Calculated properties

low-density a-InGaZnO₄ (ρ = 4.75 g/cm³), O atom (bonded to 1 In and 3 Zn; to 1 In and 2 Zn without the defect; 3.93 Å from the defect) at an O vacancy (charge +2; the missing O was bonded to 1 In, 1 Ga and 2 Zn; nearest metals Zn at 2.0 Å, Ga at 2.1 Å, Zn at 2.1 Å, In at 2.9 Å and Zn at 3.1 Å) by HSE06 on r2SCAN geometries (remark: such values missed their lab check; a learned potential made the glass) → ¹⁷O quadrupole coupling constant (C_Q) -3.22 MHz